NaLiTlMgSbSe4 (space group R3m)
functional: DFT-r2SCAN
density: 5.05 g/cm³
energy above competing phases: 26 meV/atom
cohesive energy: 3.08 eV/atom

In₈Cd₃HgSe₁₆ (space group P-4, tetragonal)
functional: r2SCAN+rVV10
density: 5.65 g/cm³
energy above competing phases: 0 meV/atom
cohesive energy: 3.15 eV/atom